According to rev-vdW-DF2, Fe$_{4}$STe$_{3}$ (P4mm) (+1.5% biaxial strain in the (001) plane) has a net moment of 0.51 μB/atom. According to HSE06, TaTi2O6 (P-31m) (P-31m order with 33% unlike pairs) has a net moment of 0.11 μB/atom. At the r2SCAN level, Cs2ReCl6 (Fm-3m) shows a net moment of 0.33 μB/atom. According to SCAN+rVV10, Fe$_{3}$Ge (Pm-3m) has a net moment of 1.93 μB/atom. When it is measured, the saturation moment per atom is 1.65 μB (cubic L1_2 (ε1), 0 K). At the optPBE-vdW level, FeCo$_{2}$Ni$_{9}$ (P4/mmm) (at 4 GPa) shows a net moment of 0.95 μB/atom. At the r²SCAN+D3(BJ) level, C$_{10}$H$_{12}$Br$_{2}$CuN$_{4}$O$_{2}$ (P-1) (at 4 GPa) shows a net moment of 0.03 μB/atom. According to PBEsol, V$_{5}$Ru$_{4}$Pt (P4/mmm) has a net moment of 0.14 μB/atom. According to AM05, Fe$_{3}$Pt (P4/mmm) has a net moment of 2.16 μB/atom. Experimentally, Fe3Pt (Cu3Au (L1_2) type, ordered, Pm-3m) has a saturation moment per atom of 2.2 μB (extrapolated to 0 K, magnetization). According to WC, Ta2VO6 (P42/mnm) (remark: not the ground state) has a net moment of 0.33 μB/atom. According to optB86b-vdW, Ru$_{2}$CoAl$_{2}$ (I4/mmm) has a net moment of 0.53 μB/atom. At the PBEsol level, Ti2MnFe (P4/mmm) (P4/mmm order with 33% unlike pairs) shows a net moment of 0.14 μB/atom. At the OFR2 level, UCo$_{2}$Ge$_{2}$ (I4/mmm) (+1.6% biaxial strain in the (001) plane) (remark: doubtful: the run may have ended in a false, metastable or unconverged electronic or spin state) shows a net moment of 0.05 μB/atom.